N on O's site near the interface of amorphous HfO2 on amorphous In2O3 (0.6 Å into the amorphous In2O3 from interface 1) was studied in r²SCAN (remark: one site in one model; shallow levels aren't counted; includes a wider rearrangement of the stack; a more oxidized form may be more stable), where its most stable charge state over the full EF range of the a-In₂O₃ bandgap equals 5 e.